DFT results

1. Al2SiO5 (space group Pnnm), temperature: 600: hybrid DFT (HSE06) lattice thermal cond. κ_latt ∥ c (T = 600 K, HSE06, Boltzmann eq.) 6.85 W m-1 K-1